DFT results

At the rigid-ion Morse (force field) level, cubic SrTiO3 [Pm-3m] (+4.5% shear strain between [001] and [110]) shows a strain-induced change in total energy of 9.615 meV atom⁻¹ and a shear stress τ of 5.674 GPa.
According to PBEsol, NbCu7 [Fm-3m] (+0.8% biaxial strain in the (001) plane) has a calculated band gap of 0.0 eV.